DFT results

Calculations on CoPdHf3Si4 (space group Cm) with PET-OMat-S (machine-learned potential) yield a shear modulus (Hill average) of 65.29 GPa, a Young's modulus (Hill average) of 172.3 GPa, a highest zone-centre vibration of the computed cell of 447.9 cm⁻¹, an energy of mixing from Co2Hf3Si4 and Pd2Hf3Si4 in the C2/m structure of 17.81 meV/atom, a Poisson's ratio (Hill average) of 0.320 and a longitudinal speed of sound in a polycrystal of 5.084 km/s.